1. SrLaInO4 in Pca21, Sr vacancy: r²SCAN with HSE06 band edges emission width at 300 K (electron capture at charge -1) 0.67 eV